Calculated properties

Au-Ag-Sn compound Au2AgSn in P4/mmm, Cd-on-Ag substitution, 1 of 8 replaced
functional: PBEsol
substitution energy E_sub: -0.14 eV

Ba3SSe2 in C2/c, neutral Ba vacancy (site 2 of 2), 36-atom cell
functional: LDA
remark: doubtful: the moment doesn't fit the electron count, so bands are partly filled on this k-mesh
net spin magnetisation per cell: 1.272 μ_B
maximum site-projected spin moment: 0.258 μ_B

GaAl3BAs5 in R3m
functional: r2SCAN
unit-cell parameter a: 3.902 Å
c-axis lattice parameter: 47.97 Å

BaWO4 (barium tungstate) in C2/c, Ge-on-O substitution, 1 of 16 replaced
functional: PBEsol
substitution energy E_sub: 7.05 eV